At the GGA-PBEsol level, AlCuNi in P3m1 shows an atomic volume of 12.1 Å³ per atom.